Calculated properties

crystal  space group  method  result
CdBe3S3Se  Pmm2  r2SCAN+D3(BJ)  m_e* 0.39 m0
CdIn2GeSbAs3  Cm  DFT-r2SCAN  d_min(Sb–first shell) 2.629 Å; first-shell Sb bond distance (max.) 2.805 Å
orthorhombic La₃P₂S  Immm  AM05  formation enthalpy -1.80 eV per atom
orthorhombic SrYLiSe₃  Cmcm  DFT-r2SCAN  orientationally averaged effective hole mass (harmonic average) 0.532 m0